DFT results

a single Cu adatom on θ-TaN(0001), with a full layer of NH in the places of the next N; RPBE (remark: the same calculation in r2SCAN+rVV10 missed its lab check on metal adatoms; an idealized termination); ΔE_ads from the free atom (negative = exothermic) -0.825 eV
a single Mo adatom on Co(0001) with a quarter monolayer of S; r2SCAN+rVV10 (remark: this method missed its lab check on metal adatoms; the added element's arrangement is assumed); ΔE_ads from the free atom (negative = exothermic) -5.101 eV
single W adatom on the Ru_0.75Co_0.25 top layer of Ru(0001); DFT (PBEsol) (remark: the same calculation in r2SCAN+rVV10 missed its lab check on metal adatoms; the added element's arrangement is assumed); ΔE_ads from the free atom (negative = exothermic) -7.671 eV
Ru monomer on Ni(111); r2SCAN+rVV10 (remark: this method missed its lab check on metal adatoms); ΔE_ads from the free atom (negative = exothermic) -4.623 eV
a single Ti adatom on bare TiN(100); rev-vdW-DF2 (remark: the same calculation in r2SCAN+rVV10 missed its lab check on metal adatoms; the program warned about an electronic state); ΔE_ads from the free atom (negative = exothermic) -3.231 eV
isolated Ru adatom on Cu(111) under 1.5% biaxial compressive strain; DFT (PBEsol) (remark: the same calculation in r2SCAN+rVV10 missed its lab check on metal adatoms); ΔE_ads from the free atom (negative = exothermic) -3.854 eV
a single Mo adatom on monolayer 1T-SnS2; rev-vdW-DF2 (remark: the same calculation in r2SCAN+rVV10 missed its lab check on metal adatoms; functionals disagree on its spin); ΔE_ads from the free atom (negative = exothermic) -4.889 eV
Co monomer on Al(111); r2SCAN+rVV10 (remark: this method missed its lab check on metal adatoms; functionals disagree on its spin); ΔE_ads from the free atom (negative = exothermic) -3.165 eV
Cu monomer on Hf(0001); r2SCAN+rVV10 (remark: this method missed its lab check on metal adatoms; the slab's magnetism may be an artefact); ΔE_ads from the free atom (negative = exothermic) -3.965 eV
lone Ru ad-atom directly on GaN(10-10), with no layer in between; r2SCAN+rVV10 (remark: this method missed its lab check on metal adatoms); ΔE_ads from the free atom (negative = exothermic) -2.984 eV
single Zn adatom on Si(111), with one CH3 on each top Si atom; rev-vdW-DF2 (remark: the same calculation in r2SCAN+rVV10 missed its lab check on metal adatoms); ΔE_ads from the free atom (negative = exothermic) -0.097 eV
single Ru adatom on the W_0.75Pt_0.25 top layer of W(110); DFT (PBEsol) (remark: the same calculation in r2SCAN+rVV10 missed its lab check on metal adatoms; the added element's arrangement is assumed); ΔE_ads from the free atom (negative = exothermic) -7.459 eV
lone Rh ad-atom directly on TiC(100), with no layer in between; r2SCAN+rVV10 (remark: this method missed its lab check on metal adatoms); ΔE_ads from the free atom (negative = exothermic) -4.131 eV
a single W adatom on Ir(111); DFT (PBEsol) (remark: the same calculation in r2SCAN+rVV10 missed its lab check on metal adatoms); ΔE_ads from the free atom (negative = exothermic) -7.414 eV
single W adatom on Ta(110) covered by one pseudomorphic Ti layer; RPBE (remark: the same calculation in r2SCAN+rVV10 missed its lab check on metal adatoms; the added element's arrangement is assumed); ΔE_ads from the free atom (negative = exothermic) -5.219 eV
a single Mo adatom on one layer of pseudomorphic Cu on Rh(111); RPBE (remark: the same calculation in r2SCAN+rVV10 missed its lab check on metal adatoms; the adatom is metastable, as it's lower once it enters or rearranges the surface; it's partly embedded in the top layer; the added element's arrangement is assumed); ΔE_ads from the free atom (negative = exothermic) -2.754 eV
single W adatom on the Mo_0.75Si_0.25 top layer of Mo(110); RPBE (remark: the same calculation in r2SCAN+rVV10 missed its lab check on metal adatoms; the added element's arrangement is assumed); ΔE_ads from the free atom (negative = exothermic) -5.676 eV
a single Pt adatom on Pd(111); DFT (PBEsol) (remark: the same calculation in r2SCAN+rVV10 missed its lab check on metal adatoms); ΔE_ads from the free atom (negative = exothermic) -4.662 eV
a single Pt adatom on bare β-Si3N4(0001); DFT (PBEsol) (remark: the same calculation in r2SCAN+rVV10 missed its lab check on metal adatoms; the surface is metastable, as it has a lower form); ΔE_ads from the free atom (negative = exothermic) -6.091 eV
a single F adatom on Ag(111); r2SCAN+rVV10 (remark: not checked against measurements); ΔE_ads from the free atom (negative = exothermic) -3.719 eV
single Ru adatom on bare wurtzite ZnO(10-10); DFT (PBEsol) (remark: the same calculation in r2SCAN+rVV10 missed its lab check on metal adatoms; the adatom is metastable, as it's lower once it enters or rearranges the surface; functionals disagree on its spin); ΔE_ads from the free atom (negative = exothermic) -2.575 eV
single adatom of Rh on a one-layer-thick MoS2 sheet; HSE06+D3(BJ)//r2SCAN+rVV10 (remark: the same calculation in r2SCAN+rVV10 missed its lab check on metal adatoms); ΔE_ads from the free atom (negative = exothermic) -2.719 eV
single Ir adatom on bare CoSi2(111), ending in a Si-Co-Si trilayer; r2SCAN+rVV10 (remark: this method missed its lab check on metal adatoms); ΔE_ads from the free atom (negative = exothermic) -7.972 eV